Computed values

Formula	System	Theory	Density of states within about 0.2 eV of the Fermi level [states/eV per atom]
CoZrHfAs	(100) thin film, about 10 Å thick, orientation given in the ordered crystal's axes, with bismuth in place of the outermost arsenic	DFT (r2SCAN)	0.683